DFT results

1. cubic NiRh3 (space group Pm-3m): DFT (PBEsol) bulk modulus 270 GPa
2. RuRh4Al5 (space group P4/mmm): DFT (PBEsol) bulk modulus 214 GPa
3. tetragonal AsBr2SbSr4 (space group I-4m2): HSE06 hybrid DFT bulk modulus 26 GPa
4. triclinic Li2SSeSiTe2Zn (space group P1): DFT (PBEsol) bulk modulus 38 GPa
5. orthorhombic GeLa2OSnY2 (space group Cmcm): SevenNet-0 (machine-learned potential) bulk modulus 67 GPa
6. hexagonal ordered Ta0.5Nb0.5N (space group P-6m2): DFT (PBEsol) bulk modulus 351 GPa
7. tetragonal Cr2LaP2 (space group I4/mmm): PET-OMat-S (machine-learned potential) bulk modulus 81 GPa
8. rhombohedral AuCs5P2 (space group R-3m): PET-OMAD-S (machine-learned potential) bulk modulus 19 GPa
9. cubic Mg2OSc6 (space group Fm-3m): DFT (PBEsol) bulk modulus 66 GPa
10. Rb2MnF5 (space group P4/mmm): HSE06 hybrid DFT (remark: not the ground state) bulk modulus 22 GPa
11. tetragonal GaRuSr (space group P4/nmm): DFT (PBEsol) bulk modulus 44 GPa
12. rhombohedral ordered In0.4Al0.6P (space group R3m): PET-OMAD-S (machine-learned potential) bulk modulus 75 GPa